DFT results

We ran rev-vdW-DF2//r2SCAN+rVV10 on the reaction Zr-O-H* + Sn(NMe2)4 → Zr-O-Sn(NMe2)3* + HNMe2 (next cycle's ligand exchange; following O-H* + ZrCl4 → O-ZrCl3* + HCl and then O-ZrCl3* + H2O → O-ZrCl2(OH)* + HCl and then O-ZrCl2(OH)* + H2O → O-ZrCl(OH)2* + HCl and then O-ZrCl(OH)2* + H2O → O-Zr(OH)3* + HCl; the grafted Zr is bonded to one O and one OH of the surface) on (101) face of α-cristobalite (SiO2) bearing 4.9 single silanols (≡Si–OH) per square nanometre (calculated in a cell of 1.63 square nanometers) (remark: r2SCAN+rVV10 missed its lab check on barriers; a barrierless path may exist) and found that its energy barrier relative to the adsorbed reactants is 0.02 eV, its TS energy relative to isolated reactants is -1.49 eV, its transition-state energy relative to the adsorbed products is 0.61 eV and its overall barrier Eb (biggest climb from any state to a downstream state, up to and including desorption) is 1.06 eV.